The (11-21) surface of TaMoAs2 [P-6m2] was studied in DFT (r2SCAN), where its surface energy γ equals 1.86 J/m^2. The (021) surface of C49 TiSi2 [Cmcm] was studied in r²SCAN+rVV10, where its surface energy γ equals 1.86 J/m^2. A (021) slab of SrIF5 [No. 8] was studied in DFT (r2SCAN), where its surface energy γ equals 0.44 J/m^2. A (010) slab of Li2Cd3SiTe6 [No. 1] was studied in DFT (r2SCAN) (remark: perhaps lowered by a distortion), where its surface energy γ equals 0.26 J/m^2. A (130) slab of PrOs4B4 [No. 86] was studied in DFT (r2SCAN), where its surface energy γ equals 2.34 J/m^2. A (031) slab of FeCoB [No. 69] was studied in DFT (r2SCAN), where its surface energy γ equals 2.82 J/m^2. Within r²SCAN+rVV10, the (112) surface of Li4Pd2GeTe [P-4m2] is found to have a surface energy γ of 0.89 J/m^2. The (02-21) surface of Ca6La6ScAl12Hf6SbO48 [R-3] was studied in DFT (r2SCAN) (remark: may be polar), where its surface energy γ equals 1.60 J/m^2.